Computed values

Within mTASK, Ga2Ba2O5 (space group Ima2) (at the lattice parameters of Ba2In2O5) is found to have a CBM effective mass of 0.26 m_0.
Within r2SCAN, Zn7S3Se4 (space group Imm2) ((001) plane strained biaxially by +1%, remaining dimensions unchanged) is found to have a CBM effective mass of 0.15 m_0.
Rh3Li2NaS6 (space group R-3) ([0001] axis strained uniaxially by +1.6%) was studied in PBEsol, where its CBM effective mass equals 0.38 m_0.
Within r2SCAN, Na2InAlS4 (space group I-4) is found to have a CBM effective mass of 0.34 m_0.
Within HSE06, In3Ga3Sb5As (space group Pm) is found to have a CBM effective mass of 0.03 m_0.
monoclinic tetrabromomethane (space group C2/c) was studied in vdW-DF2, where its CBM effective mass equals 2.93 m_0.
Within PBEsol, Cr2SrKRbO8 (space group R3m) ((0001) plane strained biaxially by +4.5%, remaining dimensions unchanged) is found to have a CBM effective mass of 2.86 m_0.
Within PBEsol, Na2SeS (space group P63mc) (biaxially strained by +0.8% in the (10-10) plane) is found to have a CBM effective mass of 0.33 m_0.
Within r²SCAN+D3(BJ), CBr3F3Ge (space group C2/m) (at 1 GPa) is found to have a CBM effective mass of 1.58 m_0.
Within WC, PbGe3O8 (space group C2/m) is found to have a CBM effective mass of 0.16 m_0.
Within PBEsol, WMg3N4 (space group C2/m) is found to have a CBM effective mass of 1.12 m_0.
Within HSE06+D3, TlLiBr2Cl2 (space group Cm) is found to have a CBM effective mass of 0.45 m_0.
Within PBEsol, melilite-type CuBa2Ge2O7 (remark: doubtful: the gap is so narrow that the bands may be inverted) is found to have a CBM effective mass of 1.33 m_0.
Be2Si2P3Bi (space group C2) was studied in SCAN+rVV10, where its CBM effective mass equals 0.23 m_0.
MoYN3 (space group Ama2) was studied in PBEsol (remark: doubtful), where its CBM effective mass equals 0.65 m_0.
Within r²SCAN+D3(BJ), C20H28Br2O4 (space group P21/c) (at 4 GPa) (remark: doubtful) is found to have a CBM effective mass of 5.26 m_0.